Calculated properties

Compound	Space group	Case	Functional	Remark	Result	measured
β-BeO	-	point defect Pt_Be, with 3.12% platinum	B3LYP	-	calculated max. energy gap near E_F 2.747 eV; calculated E_LUMO − E_HOMO 2.590 eV; net magnetic moment of the simulation cell (spin only) 2 μ_B; max. atomic spin moment m_s 1.118 μ_B	undoped BeO (P63mc): band gap 10.5 eV (300 K, average over anisotropy)
AlInPAs	Pmm2	point defect V_Al[0] (next to 4 As), simulation box of 32 atoms	B1WC	doubtful: the moment doesn't fit the electron count, so bands are partly filled on this k-mesh	calculated max. energy gap near E_F 0.868 eV; calculated E_LUMO − E_HOMO 0.000 eV; net magnetic moment of the simulation cell (spin only) 1.71 μ_B; max. atomic spin moment m_s 0.288 μ_B	-
Bi2ZnF8	C2/m	-	DFT-PBEsol	-	K_0 68 GPa	-
Al4Cu5Co	C2/m	point defect Co_Cu[0] (next to 5 Al, 2 Co and 4 Cu), simulation box of 30 atoms	DFT-PBEsol	-	density of states within about 0.4 eV of the Fermi energy 0.542 states/eV per atom; spin polarisation near the Fermi level -26.46 %; net magnetic moment of the simulation cell (spin only) 3.499 μ_B; max. atomic spin moment m_s 0.946 μ_B	-
Ga4In4Mg	I4/mmm	-	PET-OMat-S (machine-learned potential)	doubtful: it relaxed to a cell whose proportions differ from the given one's by over 8%	cell volume per atom 22.8 A^3/atom	-
Al4NiRu3	I4/mmm	point defect V_Al[0], simulation box of 32 atoms	HISS	-	density of states within about 0.4 eV of the Fermi energy 0.373 states/eV per atom	-
NbAlO4	C2/c	point defect Nb_Al[0], 24-atom host supercell, chemical potentials taken from the elemental phases	DFT-HSE06	doubtful: it includes the strain energy of another functional's geometry	defect formation enthalpy ΔH_f 2.70 eV	-
Ni3Co2Fe3	P3m1	-	DFT-HSE06	doubtful: the cell isn't fully relaxed	heat of formation 0.03 eV/atom	-
Co3FeY2(10-10) slab	P63/mmc	film 8.8 angstroms in thickness	PBEsol+DMFT	-	largest lasting magnetic moment of any d shell in the paramagnetic regime 1.681 μ_B; maximum equal-time d-shell moment 2.299 μ_B; quasiparticle mass enhancement 2.412	-
MnBiS2Cl	Pnma	neutral Cl vacancy, 40-atom cell	DFT-r2SCAN	not the ground state; doubtful: the moment doesn't fit the electron count, so bands are partly filled on this k-mesh	calculated max. energy gap near E_F 1.091 eV; calculated E_LUMO − E_HOMO 0.000 eV	-
Rh2Au2Ge2Se7S	Cm	-	DFT-r2SCAN	doubtful: the gap is so narrow that the bands may be inverted	hole effective mass (harmonic mean over directions) 0.623 m0	-
Ni6PtCo	P4/mmm	point defect V_Pt[0], 32-atom host supercell, chemical potentials taken from the elemental phases	SOGGA	doubtful: it includes the strain energy of another functional's geometry	defect formation enthalpy ΔH_f 2.14 eV	-